{"formula": "YScPa2O8", "sg": "P4/mmm, #123", "xc": "r2SCAN", "net magnetic moment [μB/atom]": 0.00}